Calculated properties

spinel CoFe2O4 [Fd-3m], gap: HSE06, wavelength: 589, thickness: 500 by r2SCAN+U with independent particles and HSE06's gap, at 589 nm => n at 589 nm (for ħω < direct Eg) 2.36, Δn at 589 nm (for hν < direct Eg) 0.000
α-Y₂TiO₅, gap: HSE06, wavelength: 589, thickness: 500 by r2SCAN with independent particles and HSE06's gap, at 589 nm => n at 589 nm (for ħω < direct Eg) 2.00, Δn at 589 nm (for hν < direct Eg) 0.016